DFT results

Compound; Space group; Functional; Result
Rb2PtTe2; Immm, orthorhombic; r2SCAN+rVV10; net magnetic moment μ 0.00 Bohr magnetons per atom
Th2CdZnAs2N2; P4/nmm; r2SCAN+rVV10; B_0 84 GPa
Li11Nb3WO15(O2); Cm; HSE06; net magnetic moment μ 0.00 Bohr magnetons per atom
FeReO5; P4/n; r2SCAN+U; E_f -1.70 eV/atom